{"compound": "K2La2O(BO3)2", "space_group": "P2_1/c", "method": "r²SCAN", "volume [Å³/atom]": 14.2}
{"compound": "YbIrGe3", "space_group": "I4mm", "method": "r²SCAN", "volume [Å³/atom]": 19.1}